Calculated properties

Compound  System  Functional  Remark  200 °C forward rate constant, log10(k/s⁻¹)  300 °C forward rate constant, log10(k/s⁻¹)  400 °C forward rate constant, log10(k/s⁻¹)  log10 of the reactive sticking coefficient at 300 °C, neglecting site blocking by the layer
reaction Ru(dmpd)2* → Ru(CH3C(CH)CHC(CH2)CH3)(dmpd)* + H* on Ru(10-15) precovered with 5.9 O per nm²  1.69 nm² cell, dmpd: 2,4-dimethylpentadienyl  harmonic transition-state theory on r2SCAN+rVV10//rev-vdW-DF2  the same calculation in rev-vdW-DF2 missed its lab check on clean surfaces' barriers; the layer rearranges into a higher form than its reference, and a lower one may exist; the search may have missed a lower arrangement of the layer; may be too fast, as any rise to the separated fragments isn't counted  9.4  10.0  10.5  0.0